formula, case, functional, remark, O K-edge absorption onset shift relative to the same atom without the defect [eV], O K-edge XAS centroid shift vs. the same atom in the defect-free structure [eV]
low-density a-InGaZnO4 (ρ = 5.53 g/cm³), "O atom (neighbours Ga at 1.89 Å (which has 4 O), Ga at 1.90 Å (4 O), Ga at 1.97 Å (4 O); 3.83 Å from the defect) at an O vacancy (charge +2; the missing O was bonded to 2 In and 1 Ga; nearest metals In at 2.5 Å, Ga at 3.0 Å, In at 3.0 Å, Zn at 3.1 Å and In at 3.3 Å)", LAK with a full core hole on r2SCAN geometries, such values missed their lab check; a learned potential made the glass, 0.67, 0.04